First-principles data

* Ga4N3Cl3, 2D form, uniaxial ε = +2% along the shortest lattice translation: PBE+D3(BJ) electron effective mass 0.34 electron masses
* Ga4Al4P3As5 (Pm), uniaxial strain ∥ [010]: +1.6%, transverse dimensions constant: GGA-PBEsol electron effective mass 0.14 electron masses
* In5ScN6 (P31m), at the lattice parameters of In5AlN6: LDA electron effective mass 0.14 electron masses
* SiGe (Imm2), (010)-plane biaxial strain: +0.5%: GGA-PBEsol electron effective mass 0.25 electron masses
* marcasite-type RuAs2 (Pnnm), +1.5% uniaxial strain along [010], other dimensions held: PBE+SOC electron effective mass 0.84 electron masses
* matlockite-type SrFCl, (001)-plane biaxial strain: -2.4%: GGA-PBEsol electron effective mass 0.54 electron masses
* zinc-blende GaP (F-43m): RPBE+D3 (remark: doubtful) electron effective mass 0.11 electron masses; vs experiment: electron mass 0.25 m_e (n-type, cyclotron mass, B along [100], pulsed-field cyclotron resonance)
* barium titanium oxide (BaTiO3) (C222_1): WC electron effective mass 0.80 electron masses; vs experiment: BaTiO3 (P4mm): electron mass 6.5 m_e (n-type)
* LiBO2 (P21/c), -1.5% biaxial strain in the (001) plane, other dimensions held: GGA-PBEsol electron effective mass 0.63 electron masses
* CdZnS2 (P6_3mc), (10-10)-plane biaxial strain: -1%: GGA-PBEsol electron effective mass 0.14 electron masses
* SnSiO4 (C2/m): GGA-PBEsol electron effective mass 0.56 electron masses
* Li4TeO5 (P-1): GGA-PBEsol electron effective mass 0.65 electron masses
* LaYAl2O6 (P-3m1): revTPSS electron effective mass 0.38 electron masses
* ZnCd2WN4 (Pc), +1.5% biaxial strain in (001), no Poisson relaxation: GGA-PBE electron effective mass 0.76 electron masses
* vacancy-ordered double perovskite cesium hexachloropalladate(IV): GGA-PBE electron effective mass 1.11 electron masses
* ScB3O6 (C2): GGA-PBEsol (remark: doubtful) electron effective mass 2.67 electron masses
* W3MoS4Se4 (P3m1), uniaxial strain ∥ [1-100]: -2.4%: PBE+D3(BJ) (remark: doubtful) electron effective mass 0.54 electron masses
* MgSn2O3, 2D form, uniaxial ε = +1% along the shortest lattice translation: LDA electron effective mass 0.86 electron masses
* Al2S2Se (P-3m1): LDA (remark: doubtful: the gap is so narrow that the bands may be inverted) electron effective mass 0.22 electron masses
* LiInSe2 (Pna21), -2% biaxial strain in the (010) plane: PBEsol+D3 electron effective mass 0.21 electron masses
* manganese dibromide (MnBr2) (C2/m): LDA (remark: doubtful) electron effective mass 1.96 electron masses
* InGa5N6 (Cm), (001)-plane biaxial strain: -1%: GGA-PBE electron effective mass 0.13 electron masses
* InGa3S4 (P3m1), (0001)-plane biaxial strain: -1%: rev-vdW-DF2 electron effective mass 0.18 electron masses
* Ba2TiZrO6 (P4/mmm): r²SCAN electron effective mass 0.67 electron masses